DFT results

formula; system; functional; remark; ground-state Si partial charge from intrinsic atomic orbitals [e]
HfO₂/nitrided-SiO₂ gate stack on Si(001); "Si atom (bonded to 1 F at 1.59 Å, 1 O at 1.64 Å and 2 Si at 2.34 Å; bonded to the added F; 0.5 Å into the Si from the Si/SiO2 interface at the channel's upper face) at a Si dangling bond (backed by two Si and one O) with added F (charge 0; 0.2 Å into the amorphous SiO2 from the Si/SiO2 interface at the channel's upper face) in a stack"; DFT-HSE06; one small model of the interface; 1.15
HfO₂/SiO₂/Si₀.₇₅Ge₀.₂₅(001) (channel strained to Si); "Si atom (bonded to 2 O at 1.59 to 1.62 Å, 1 Ge at 2.37 Å and 1 Si at 2.37 Å; bonded to the added O; 0.4 Å into the Si0.75Ge0.25 from the Si0.75Ge0.25/SiO2 interface at the channel's upper face) at a Si dangling bond (backed by one Ge, one O and one Si) with added O (charge -1; 0.3 Å into the amorphous SiO2 from the Si0.75Ge0.25/SiO2 interface at the channel's upper face) in a stack"; DFT-HSE06; "one small model of the interface; the alloy is an ordered stand-in"; 1.12